{"formula": "W₇Mo₅", "sg": "Cmmm", "case": "W_Mo× center (site 3 of 3), 24-atom supercell", "xc": "PBEsol+DMFT", "maximum PM-phase persistent d-shell moment [μB]": 0.076, "largest unscreened (instantaneous) d-shell local moment [μB]": 1.730}
{"formula": "ZnBi₂MnO₆", "sg": "R3", "case": "Zn_Bi× center (site 1 of 2), 30-atom supercell", "xc": "PBEsol+DMFT", "maximum PM-phase persistent d-shell moment [μB]": 2.937, "largest unscreened (instantaneous) d-shell local moment [μB]": 3.139}
{"formula": "(11-20)-oriented NaNiO₆I surface", "sg": "P312", "case": "9.9 Å thin film", "xc": "PBEsol+DMFT", "maximum PM-phase persistent d-shell moment [μB]": 1.738, "largest unscreened (instantaneous) d-shell local moment [μB]": 1.973}
{"formula": "Zr₂TiVS₈", "sg": "P2/m", "case": "Cl_S center (site 4 of 4), 1 out of 16", "xc": "PBEsol+DMFT", "remark": "doubtful: differences from other cells or methods may come from unequal k-meshes, smearings or other settings", "maximum PM-phase persistent d-shell moment [μB]": 1.926, "largest unscreened (instantaneous) d-shell local moment [μB]": 2.351}
{"formula": "(10-10)-oriented Y₃MnAl₃Ge₂ surface", "sg": "P-62m", "case": "17.9 Å thin film", "xc": "PBEsol+DMFT", "remark": "not the ground state", "maximum PM-phase persistent d-shell moment [μB]": 2.624, "largest unscreened (instantaneous) d-shell local moment [μB]": 2.988}
{"formula": "cubic perovskite SrFeO3", "sg": "Pm-3m", "case": "Zr substituting for Sr, 25% Zr", "xc": "PBEsol+DMFT", "maximum PM-phase persistent d-shell moment [μB]": 4.204, "largest unscreened (instantaneous) d-shell local moment [μB]": 4.302}
{"formula": "W₂CrSe₄Te₂", "sg": "P3m1", "xc": "PBEsol+DMFT", "remark": "not the ground state", "maximum PM-phase persistent d-shell moment [μB]": 0.153, "largest unscreened (instantaneous) d-shell local moment [μB]": 2.127}
{"formula": "Ir₂RhCo₄Ni", "sg": "P4/mmm", "case": "V_Ir× center (next to 8 Co and 4 Ni), 32-atom supercell", "xc": "PBEsol+DMFT", "maximum PM-phase persistent d-shell moment [μB]": 1.009, "largest unscreened (instantaneous) d-shell local moment [μB]": 1.727}
{"formula": "(010)-oriented FeBi₂SnO₆ surface", "sg": "P2₁/c", "case": "9.0 Å thin film", "xc": "PBEsol+DMFT", "maximum PM-phase persistent d-shell moment [μB]": 3.849, "largest unscreened (instantaneous) d-shell local moment [μB]": 3.871}
{"formula": "Nb₅Mo₄Co", "sg": "P4/mmm", "xc": "PBEsol+DMFT", "maximum PM-phase persistent d-shell moment [μB]": 0.535, "largest unscreened (instantaneous) d-shell local moment [μB]": 1.756, "quasiparticle mass enhancement": 1.290}
{"formula": "CoCu2Al2", "sg": "I4mm", "xc": "PBEsol+DMFT", "maximum PM-phase persistent d-shell moment [μB]": 0.312, "largest unscreened (instantaneous) d-shell local moment [μB]": 1.383, "quasiparticle mass enhancement": 1.387}
{"formula": "MnAu₂Ag₆", "sg": "C2/m", "xc": "PBEsol+DMFT", "maximum PM-phase persistent d-shell moment [μB]": 3.893, "largest unscreened (instantaneous) d-shell local moment [μB]": 3.963}
{"formula": "WNi₂", "case": "(110)-cut slab, approx. thickness: 11 Å, orientation: {111} (parent cubic basis), substitution: Co for outermost Ni", "xc": "PBEsol+DMFT", "maximum PM-phase persistent d-shell moment [μB]": 0.333, "largest unscreened (instantaneous) d-shell local moment [μB]": 1.501, "quasiparticle mass enhancement": 1.375}
{"formula": "Mo₂V₂S₃Se₅", "sg": "Pm", "case": "Nb_Mo center (next to 4 S and 2 Se), 1 out of 4", "xc": "PBEsol+DMFT", "maximum PM-phase persistent d-shell moment [μB]": 0.490, "largest unscreened (instantaneous) d-shell local moment [μB]": 1.853}
{"formula": "Fe4CoAl", "sg": "P4/mmm", "case": "neutral Fe vacancy (14-fold site), 24-atom cell", "xc": "PBEsol+DMFT", "maximum PM-phase persistent d-shell moment [μB]": 2.430, "largest unscreened (instantaneous) d-shell local moment [μB]": 2.703}
{"formula": "MgFeRh₄Al₂", "sg": "P4/mmm", "case": "V_Fe× center, 32-atom supercell", "xc": "PBEsol+DMFT", "maximum PM-phase persistent d-shell moment [μB]": 2.947, "largest unscreened (instantaneous) d-shell local moment [μB]": 3.094}
{"formula": "MnAl₂", "sg": "Fddd", "case": "Si_Al center, dopant: Si, 6.25%", "xc": "PBEsol+DMFT", "remark": "doubtful: the cells may differ in a second way, such as a distortion that only some of them made, so their differences needn't come from the stated change", "maximum PM-phase persistent d-shell moment [μB]": 1.788, "largest unscreened (instantaneous) d-shell local moment [μB]": 2.528}
{"formula": "ScFe3", "sg": "R-3m", "xc": "PBEsol+DMFT", "maximum PM-phase persistent d-shell moment [μB]": 1.463, "largest unscreened (instantaneous) d-shell local moment [μB]": 2.216}
{"formula": "FeCu₂Co₂Pt₄", "sg": "Cm", "xc": "PBEsol+DMFT", "maximum PM-phase persistent d-shell moment [μB]": 2.700, "largest unscreened (instantaneous) d-shell local moment [μB]": 2.884}
{"formula": "Sr₂Mn₄SiGe₃", "sg": "Amm2", "xc": "PBEsol+DMFT", "maximum PM-phase persistent d-shell moment [μB]": 3.399, "largest unscreened (instantaneous) d-shell local moment [μB]": 3.575}
{"formula": "CuCo₂Te₄", "sg": "I4₁/amd", "case": "Cu_Co× center, 28-atom supercell", "xc": "PBEsol+DMFT", "maximum PM-phase persistent d-shell moment [μB]": 0.112, "largest unscreened (instantaneous) d-shell local moment [μB]": 1.324}
{"formula": "Ti2ZnAl3", "sg": "P2/m", "xc": "PBEsol+DMFT", "maximum PM-phase persistent d-shell moment [μB]": 0.155, "largest unscreened (instantaneous) d-shell local moment [μB]": 1.661, "quasiparticle mass enhancement": 1.167}
{"formula": "TaW₃MoN₅", "sg": "P3m1", "case": "Cl_N center (site 1 of 5), 1 out of 20", "xc": "PBEsol+DMFT", "maximum PM-phase persistent d-shell moment [μB]": 0.103, "largest unscreened (instantaneous) d-shell local moment [μB]": 1.717}
{"formula": "VPd3", "sg": "P63/mmc", "xc": "PBEsol+DMFT", "maximum PM-phase persistent d-shell moment [μB]": 1.402, "largest unscreened (instantaneous) d-shell local moment [μB]": 2.320, "quasiparticle mass enhancement": 2.195}
{"formula": "MAX-phase Mo₂GaC", "xc": "PBEsol+DMFT", "maximum PM-phase persistent d-shell moment [μB]": 0.099, "largest unscreened (instantaneous) d-shell local moment [μB]": 1.748}
{"formula": "K₂TiO₃", "sg": "Cmcm", "case": "Sr_K center, 1 out of 12", "xc": "PBEsol+DMFT", "maximum PM-phase persistent d-shell moment [μB]": 0.884, "largest unscreened (instantaneous) d-shell local moment [μB]": 1.422}
{"formula": "TiVMo₂O₆", "sg": "R3", "xc": "PBEsol+DMFT", "maximum PM-phase persistent d-shell moment [μB]": 2.245, "largest unscreened (instantaneous) d-shell local moment [μB]": 2.542}
{"formula": "Co₂Ga₂Sn", "sg": "P-3m1", "xc": "PBEsol+DMFT", "maximum PM-phase persistent d-shell moment [μB]": 0.177, "largest unscreened (instantaneous) d-shell local moment [μB]": 1.363, "quasiparticle mass enhancement": 1.387}
{"formula": "CrFe2Rh3", "sg": "Cmmm", "case": "(010) surface, 11.2 Å film", "xc": "PBEsol+DMFT", "maximum PM-phase persistent d-shell moment [μB]": 2.907, "largest unscreened (instantaneous) d-shell local moment [μB]": 3.360}
{"formula": "MgVSiO₅", "sg": "Cc", "xc": "PBEsol+DMFT", "maximum PM-phase persistent d-shell moment [μB]": 1.021, "largest unscreened (instantaneous) d-shell local moment [μB]": 1.564}
{"formula": "V2In", "sg": "I4/mmm", "xc": "PBEsol+DMFT", "maximum PM-phase persistent d-shell moment [μB]": 0.292, "largest unscreened (instantaneous) d-shell local moment [μB]": 1.940, "quasiparticle mass enhancement": 1.382}
{"formula": "Hf₄Co₇Ge₆", "sg": "Im-3m", "case": "Sc_Hf center, 1 out of 8", "xc": "PBEsol+DMFT", "maximum PM-phase persistent d-shell moment [μB]": 0.135, "largest unscreened (instantaneous) d-shell local moment [μB]": 1.421}